Compound & Symmetry & Theory & Bulk modulus [GPa] \\
\hline
MgHf₃N₄ & #221 & r2SCAN meta-GGA & 259 \\